heavily Mo-doped In2O3 (Ia-3) with 1.56% substitution on the In sublattice (4.8×10²⁰ cm⁻³) (periodic array of neutral dopants, site beside 6 O, at the undoped r2SCAN lattice, site symmetry -3, no spin-orbit coupling) was studied in TASK on r2SCAN geometries (remark: not checked against measurements; another form is close in energy, and other methods may prefer it; dopant states pin the Fermi level, so the carrier count is an estimate), where its share of the conduction band edge on Mo equals 14 % and its spin splitting of the conduction band edge (minority minus majority) equals -0.031 eV.